Computed values

C12H10I3N2Sb in P-1; r2SCAN+rVV10 shifted to the HSE06 gap; calculated onset above band gap 0.06 eV; onset of direct absorption at 10 per μm 3.18 eV; direct absorption at 589 nm 0.00 per μm; efficiency of an ideal solar cell 0.5 μm thick by direct absorption 12.6 %
Li2Rb2Se4Zr in C2/m; r2SCAN+rVV10 shifted to the HSE06 gap; calculated onset above band gap 0.08 eV; onset of direct absorption at 10 per μm 2.95 eV; direct absorption at 589 nm 5.2 per μm; efficiency of an ideal solar cell 0.5 μm thick by direct absorption 26.0 %
Cl8NaNb3 in R-3m; r2SCAN shifted to the HSE06 gap; calculated onset above band gap 0.02 eV; onset of direct absorption at 10 per μm 1.88 eV; direct absorption at 589 nm 20 per μm; efficiency of an ideal solar cell 0.5 μm thick by direct absorption 27.0 %
NpO8Pr2Rh in P-1; r2SCAN shifted to the HSE06 gap (remark: 4f levels left out); calculated onset above band gap 0.05 eV; onset of direct absorption at 10 per μm 3.01 eV; direct absorption at 589 nm 1.6 per μm; efficiency of an ideal solar cell 0.5 μm thick by direct absorption 23.1 %
CdCl2Hg in R-3m; r2SCAN+rVV10 shifted to the HSE06 gap; calculated onset above band gap 1.19 eV; onset of direct absorption at 10 per μm 2.99 eV; direct absorption at 589 nm 0.00 per μm; efficiency of an ideal solar cell 0.5 μm thick by direct absorption 2.9 %
AuGdSe2 in P-42_1m; r2SCAN shifted to the HSE06 gap; calculated onset above band gap 0.26 eV; onset of direct absorption at 10 per μm 2.39 eV; direct absorption at 589 nm 5.8 per μm; efficiency of an ideal solar cell 0.5 μm thick by direct absorption 25.2 %
Sr2AuAs in R-3m; r2SCAN+rVV10 shifted to the HSE06 gap; calculated onset above band gap 0.47 eV; onset of direct absorption at 10 per μm 1.62 eV; direct absorption at 589 nm 21 per μm; efficiency of an ideal solar cell 0.5 μm thick by direct absorption 10.6 %
MoS3SeW in P3m1; r2SCAN+rVV10 shifted to the HSE06 gap; calculated onset above band gap 0.87 eV; onset of direct absorption at 10 per μm 2.19 eV; efficiency of an ideal solar cell 0.5 μm thick by direct absorption 12.1 %
CrMg14O16Zn in Pmmm; r2SCAN+U shifted to the HSE06 gap; calculated onset above band gap 0.71 eV; onset of direct absorption at 10 per μm 2.94 eV; direct absorption at 589 nm 0.00 per μm; efficiency of an ideal solar cell 0.5 μm thick by direct absorption 3.1 %
Li2NpO6Sc in R3; r2SCAN shifted to the HSE06 gap with spin–orbit coupling; calculated onset above band gap 0.02 eV; onset of direct absorption at 10 per μm 3.91 eV; direct absorption at 589 nm 0.00 per μm; efficiency of an ideal solar cell 0.5 μm thick by direct absorption 8.3 %
BaBiCuTe3 in P2_1/m; r2SCAN+rVV10 shifted to the HSE06 gap; calculated onset above band gap 0.63 eV; onset of direct absorption at 10 per μm 2.30 eV; direct absorption at 589 nm 4.5 per μm; efficiency of an ideal solar cell 0.5 μm thick by direct absorption 17.9 %
CuGe12P3Si16 in P1; r2SCAN shifted to the HSE06 gap; calculated onset above band gap 0.49 eV; onset of direct absorption at 10 per μm 2.05 eV; direct absorption at 589 nm 11 per μm; efficiency of an ideal solar cell 0.5 μm thick by direct absorption 12.8 %
K2Te3Zr in P2_1/c; r2SCAN+rVV10 shifted to the HSE06 gap; calculated onset above band gap 0.01 eV; onset of direct absorption at 10 per μm 0.80 eV; direct absorption at 589 nm 6.5 per μm; efficiency of an ideal solar cell 0.5 μm thick by direct absorption 23.9 %
As2Cs5Na in P6_3/mmc; r2SCAN+rVV10 shifted to the HSE06 gap; calculated onset above band gap 0.42 eV; onset of direct absorption at 10 per μm 1.51 eV; direct absorption at 589 nm 13 per μm; efficiency of an ideal solar cell 0.5 μm thick by direct absorption 11.2 %
Cr3CsSe8V2 in C2/m; r2SCAN shifted to the HSE06 gap; calculated onset above band gap 0.06 eV; onset of direct absorption at 10 per μm 1.09 eV; direct absorption at 589 nm 29 per μm; efficiency of an ideal solar cell 0.5 μm thick by direct absorption 9.4 %
OSe2Tl6 in C2/m; r2SCAN+rVV10 shifted to the HSE06 gap; calculated onset above band gap 0.92 eV; onset of direct absorption at 10 per μm 1.49 eV; direct absorption at 589 nm 29 per μm; efficiency of an ideal solar cell 0.5 μm thick by direct absorption 0.1 %